- tetragonal AgGa2Se4 [P-42m], In incorporated on the Ag sublattice (In_{Ag}), 1 in every 4 substituted: optB88-vdW (remark: doubtful: it includes the strain energy of another functional's geometry) ΔE_sub -1.62 eV
- In4B4P2Sb3As3 [Fmm2]: HSE06 (remark: doubtful: it includes the strain energy of another functional's geometry) excess enthalpy over a mechanical mixture of P-4m2 In2B2PSb3 and P-4m2 In2B2PAs3 -4.043 meV atom⁻¹
- MnPd2In [Fm-3m]: r²SCAN magnetization M 1.11 μB/atom
- TiMo4 [R-3m], Ta substituting for Ti, 1 in 7: HSE06 DOS near EF (about ±0.4 eV) 0.421 states/eV per atom